Simulation summary

the reaction ZrBr4* + SiH3* → ZrBr3* + SiH3Br* on Si-terminated ZrSi2(021) (axes c < a < b) by rev-vdW-DF2 (remark: the saddle is only one stage's, and another may be higher; a lower path, on which other bonds change too, may exist; the barrier may be too low, as DFT didn't follow the whole path; DFT didn't follow the whole path) → Zr-Br bond length in the transition state (breaking bond) 4.01 Å, r(Br···Si) of the newly forming bond in the transition structure 2.25 Å, absolute value of the transition-state imaginary frequency, frozen slab 21 1/cm, net adsorbate charge at the transition state from Bader analysis -0.09 e, zero-point energy correction to the forward activation energy 0.00 eV